| compound | system | method | remark | result |
|---|---|---|---|---|
| W(110) (clean surface) | reaction [C5H4N]* + MoO2Cl2 → Cl* + [C5H4N]MoO2Cl* at a full inhibitor layer of pyridine (bound by pyridine → C5H4N* + ½ H2; 4.7 per nm²), less one molecule per cell,, 10 Pa gas pressure, 1.48 nm² cell | transition-state theory on r²SCAN+rVV10 | not checked against measurements; from a constrained structure, not a true saddle; with estimated vibrations | log10 of the pre-exponential factor for the reaction from the adsorbed state in s⁻¹ at 400 °C 13.2; log10 of the rate constant from the adsorbed state in s⁻¹ at 400 °C 12.2 |
| Ru(0001) (clean surface) | reaction [C2H2N3]H* + Hf(NMe2)4 → [C2H2N3]Hf(NMe2)3* + HNMe2 (Hf(NMe2)4 = tetrakis(dimethylamido)hafnium) at a full inhibitor layer of 1,2,4-triazole (bound by triazole → C2H3N3*; 3.8 per nm²), less one molecule per cell,, 10 Pa gas pressure, 1.57 nm² cell | transition-state theory on r²SCAN+rVV10 | not checked against measurements; from a constrained structure, not a true saddle; the top may be a constrained point on the way into the layer; with estimated vibrations | log10 of the pre-exponential factor for the reaction from the adsorbed state in s⁻¹ at 250 °C 9.0; log10 of the rate constant from the adsorbed state in s⁻¹ at 250 °C 9.8; lg(k$_{rev}$/s⁻¹), T = 250 °C 4.2; log10 of the reactive uptake coefficient at 250 °C -0.4 |
| α-cristobalite SiO$_{2}$(101) surface with 4.9 Si-H groups per nm² | reaction MoOCl4 → MoOCl4* (with its Mo=O added across a bond of the surface's Si, which opens), 10 Pa gas pressure, 1.63 nm² cell | transition-state theory on r²SCAN+rVV10 | this method missed its lab check on sticking probabilities; with estimated vibrations | log10 of the pre-exponential factor for the reaction from the adsorbed state in s⁻¹ at 250 °C 12.2; log10 of the rate constant from the adsorbed state in s⁻¹ at 250 °C -2.7 |
| bare Cu(111) | reaction [C2H5O]* + RuCp2 → C5H5* + [C2H5O]Ru(C5H5) (RuCp2 = bis(cyclopentadienyl)ruthenium) at a full inhibitor layer of ethanol (bound by EtOH → C2H5O* + ½ H2; 4.7 per nm²), less one molecule per cell,, 1.48 nm² cell, gas at 10 Pa | transition-state theory on r²SCAN+rVV10 | not checked against measurements; a lower path may exist; an inhibitor lifts off the surface, over an unknown barrier; from a constrained structure, not a true saddle; the true top may be higher; with estimated vibrations | log10 of the pre-exponential factor for the reaction from the adsorbed state in s⁻¹ at 250 °C 12.7; log10 of the rate constant from the adsorbed state in s⁻¹ at 250 °C -14.2 |
| amorphous Si$_{3}$N$_{4}$, surface groups: 4.3 NH$_{2}$/nm² + 4.3 NH/nm² | reaction N-H* + B2H6 → N-B2H5* + H2, 10 Pa gas pressure, 1.16 nm² cell | transition-state theory on r²SCAN+rVV10 | this method missed its lab check on sticking probabilities; a higher saddle may lie on the way; its edge-sharing tetrahedra may be unusually reactive; one patch of a glass that a learned potential made; other bonds change too; the saddle may be that of another motion; the slab has a lower form; with estimated vibrations | log10 of the pre-exponential factor for the reaction from the adsorbed state in s⁻¹ at 250 °C 11.6; log10 of the rate constant from the adsorbed state in s⁻¹ at 250 °C -6.4 |
| OH-terminated amorphous HfO$_{2}$ (6.7 OH nm⁻²) | reaction O-[C3H9Si]* + HfCp(NMe2)3 → O-Hf(C5H5)(NMe2)2* + [C3H9Si]NMe2 (HfCp(NMe2)3 = (cyclopentadienyl)tris(dimethylamido)hafnium) at a full inhibitor layer of (dimethylamino)trimethylsilane (bound by SiMe3(NMe2) + H* → SiC3H9* + C2H7N; 2.5 per nm²), 10 Pa gas pressure, 1.19 nm² cell | transition-state theory on r²SCAN+rVV10 | not checked against measurements; a higher saddle may lie on the way; from a constrained structure, not a true saddle; one patch of a glass that a learned potential made; the true top may be higher; with estimated vibrations | log10 of the pre-exponential factor for the reaction from the adsorbed state in s⁻¹ at 250 °C 8.1; log10 of the rate constant from the adsorbed state in s⁻¹ at 250 °C -16.5 |
| clean TiN(100) surface | reaction Mo(PhEt)2 → Mo(PhEt)* + PhEt* (Mo(PhEt)2 = bis(ethylbenzene)molybdenum) at a full inhibitor layer of trimethoxy(propyl)silane (bound by Si(nPr)(OMe)3 → SiC5H13O2* + CH3O*; 1.7 per nm²), less one molecule per cell,, 10 Pa gas pressure, 1.78 nm² cell | transition-state theory on r²SCAN+rVV10 | not checked against measurements; a spectator ligand has slipped on or left its metal; an unconfirmed saddle; its electronic state is in doubt; with estimated vibrations | log10 of the pre-exponential factor for the reaction from the adsorbed state in s⁻¹ at 250 °C 12.8; log10 of the rate constant from the adsorbed state in s⁻¹ at 250 °C -6.1 |
| Mo(110) (clean surface) | reaction Ta(NMe2)5 → TaC8H24N4* + C2H6N* (Ta(NMe2)5 = pentakis(dimethylamido)tantalum), 10 Pa gas pressure, 1.12 nm² cell | transition-state theory on r²SCAN+rVV10 | this method missed its lab check on sticking probabilities; the adsorbed molecule has a nearly broken bond; the saddle may be that of another motion; with estimated vibrations | log10 of the pre-exponential factor for the reaction from the adsorbed state in s⁻¹ at 250 °C 13.3; log10 of the rate constant from the adsorbed state in s⁻¹ at 250 °C 1.7 |
| amorphous WO3 with 4.1 OH per nm² (a model of tungsten's native oxide) | reaction Hf(NMe2)4 → Hf(NMe2)3* + NMe2* (Hf(NMe2)4 = tetrakis(dimethylamido)hafnium), 1.46 nm² cell, gas at 10 Pa | transition-state theory on r²SCAN+rVV10 | this method missed its lab check on sticking probabilities; a lower path may exist; one patch of a glass that a learned potential made; with estimated vibrations | log10 of the pre-exponential factor for the reaction from the adsorbed state in s⁻¹ at 250 °C 12.2; log10 of the rate constant from the adsorbed state in s⁻¹ at 250 °C 7.3 |
| OH-terminated amorphous Al$_{2}$O$_{3}$ (7.2 OH nm⁻²) | reaction pyrrole → NC4H4* + H* (by N-H scission), 10 Pa gas pressure, 1.11 nm² cell | transition-state theory on r²SCAN+rVV10 | this method missed its lab check on sticking probabilities; includes a surface proton's move; one patch of a glass that a learned potential made; the slab has a lower form; with estimated vibrations | log10 of the pre-exponential factor for the reaction from the adsorbed state in s⁻¹ at 250 °C 11.5; log10 of the rate constant from the adsorbed state in s⁻¹ at 250 °C -0.3 |
| H-passivated Si(100)-2×1 with each dimer atom bonded to one H | reaction HfCp2Cl2 → Hf(C5H5)2Cl* + Cl* (opening one of the surface's Si-Si bonds; HfCp2Cl2 = dichlorobis(cyclopentadienyl)hafnium), 10 Pa gas pressure, 1.18 nm² cell | transition-state theory on r²SCAN+rVV10 | this method missed its lab check on sticking probabilities; a lower path may exist; the saddle may be that of another motion; with estimated vibrations | log10 of the pre-exponential factor for the reaction from the adsorbed state in s⁻¹ at 250 °C 12.1; log10 of the rate constant from the adsorbed state in s⁻¹ at 250 °C -9.5 |